First-principles data

[HSE06 ΔSCF on r²SCAN+rVV10 geometries] dried amorphous SiO2, with strained, exposed Si and 1.4 free OH per nm², C atom (in CH3O; bonded to 3 H and O) of reacted SiPh(OMe)3 (split into C8H11O2Si (on O) and CH3O (on Si)), coverage 0.69 per nm² (remark: its lab check passed, but had no case like this; one small patch, and a learned potential made the glass; the surface is metastable, as it has a lower form; other products may be lower): C 1s XPS peak position on a binding-energy scale zeroed at the adsorbate-free surface's vacuum level and calibrated with one measured line = 291.58 eV
[PBEsol ΔSCF on r²SCAN+rVV10 geometries] bare m-HfO2(001) surface, C atom (bonded to 2 O and C, and to O of the surface) of intact adsorbed acetic acid, coverage = 0.95/nm2 (remark: its lab check passed, but had no case like this; the surface is metastable, as it has a lower form; at best metastable, as a reacted form is lower; a bond of the surface opens): C 1s XPS peak position on a binding-energy scale zeroed at the adsorbate-free surface's vacuum level and calibrated with one measured line = 295.09 eV
[RPBE ΔSCF on r²SCAN+rVV10 geometries] 0.5 ML O(3-fold hollow)/Mo(110)-(2×1), C atom (bonded to 3 H and C; one of 2 alike) of intact adsorbed iPrOH, coverage = 0.89/nm2 (remark: the hole is probably overscreened in this small cell): C 1s binding energy (referenced to the Fermi level, calibrated to one measured line) = 285.48 eV
[r²SCAN ΔSCF on r²SCAN+rVV10 geometries] bare Ru(0001), C atom (in C13H17HfO; bonded to 3 H and C; C-C 1.47 Å) of reacted Hf(MeCp)2Me(OMe) (split into C13H17HfO (on Ru) and CH3 (on Ru)), coverage 0.63 per nm² (remark: its lab check passed, but had no case like this; other products may be lower): C 1s binding energy (referenced to the Fermi level, calibrated to one measured line) = 284.75 eV
[PBEsol ΔSCF on r²SCAN+rVV10 geometries] hydroxylated α-Al2O3(0001) surface with 15.3 bridging OH groups per nm², C atom (in C10H24MoN3; bonded to 3 H and C; one of 6 alike) of the adsorbed product of the step O-H* + Mo(NtBu)2(NMe2)2 → O-Mo(NtBu)2(NMe2)* + HNMe2, coverage = 0.73/nm2 (remark: its lab check passed, but had no case like this; the product may have lower forms): C 1s XPS peak position on a binding-energy scale zeroed at the adsorbate-free surface's vacuum level and calibrated with one measured line = 289.30 eV
[RPBE ΔSCF on r²SCAN+rVV10 geometries] clean (110)-oriented RuAl surface, C atom (bonded to N and 2 C; C-N 1.35 Å, C-C 1.41 to 1.43 Å) of intact adsorbed benzotriazole, coverage = 1.00/nm2 (remark: its lab check passed, but had no case like this): C 1s binding energy (referenced to the Fermi level, calibrated to one measured line) = 285.38 eV